Computed values

- La2Cu3Zn5 (P-4m2): r2SCAN La 5d partial density of states at the Fermi level per eV per La atom 1.55, La 4f partial density of states at the Fermi level per eV per La atom 0.14, Cu 3d partial density of states at the Fermi level per eV per Cu atom 0.096, Zn 3d partial density of states at the Fermi level per eV per Zn atom 0.011
- AgZn3F8 (Cm): r2SCAN electron effective mass mn* (density of states) 4.8 m₀, conduction-band effective DOS at 300 K 2.7e+20 cm^-3, energy of the next same-spin conduction band above the lowest conduction band 3.49 eV, energy separation to the opposite-spin conduction band minimum 3.40 eV, hole effective mass 3.1 m₀, hole DOS mass mdh 4.9 m₀
- PuScSe2 (R-3m): r2SCAN DOS at the Fermi level 0.93 per eV per atom
- IrFeSrO5 (P-1): r2SCAN+U energy above the ground-state hull 33 meV per atom, crystal density 6.59 g/cm3, energy of formation including the spin-orbit interaction -1.811 eV atom⁻¹